First-principles data

Compound	Symmetry	Case	Method	Relaxed interlayer spacing d_1,2 (layers numbered from the top) [angstrom]
Os2Al3	I4/mmm	freestanding 0.44-nm-thick (110)-oriented thin film, number of atomic layers N = 2	r2SCAN meta-GGA	2.321